Simulation summary

DFT-r2SCAN predicts that O-doped Ge (Fd-3m, 6.8×10²⁰ cm⁻³, 1.56 at.% substitutional O) (periodic array of neutral dopants, at the undoped r2SCAN lattice, site symmetry mm2) (remark: not checked against measurements; another form is close in energy, and other methods may prefer it) has a mean nearest-neighbor distance of O of 2.401 Å, a shortest nearest-neighbor distance of O of 1.857 Å, a longest nearest-neighbor distance of O of 2.946 Å, a displacement of O from the lattice site of 0.96 Å, a mean nearest-neighbor distance of the replaced atom in the undoped host of 2.458 Å and a theoretical change in the band gap from the dopants' lattice strain alone of 0.027 eV.